Simulation summary

- HfZrPtP (space group P2₁/m), at the lattice parameters of HfZrNiP: PW91 theoretical band gap Eg 0.00 eV
- HgMgS₂ (space group P3m1), ε_[0001] = -1%, uniaxial: GW (G0W0 from PBE) theoretical band gap Eg 1.41 eV
- CsRbPb₂I₆ (space group P4/mmm): LAK theoretical band gap Eg 1.79 eV
- NbMoO₄, 2D form, +2.4% in-plane biaxial strain: DFT-PBEsol theoretical band gap Eg 0.00 eV